Calculated properties

Formula; Case; Method; Remark; Shortest bond length Ti-Si [Å]; Longest bond length Ti-Si [Å]; Bond length Ti-Cl (to the adsorbate) [Å]
bare (001) surface of C54-TiSi2; "surface Ti atom (bonded to 8 Si, and to Cl of the adsorbate; 0.1 Å above the adsorbate-free surface's top heavy atom; one of 2 alike) beside reacted MoCl5 (split into Cl3Mo (on Si and Ti) and 2 × Cl (on Ti)), coverage 0.64 per nm²"; r2SCAN+rVV10; "the thin slab distorts; the surface is metastable, as it has a lower form; may be in another magnetic state; other products may be lower"; 2.59; 2.83; 2.25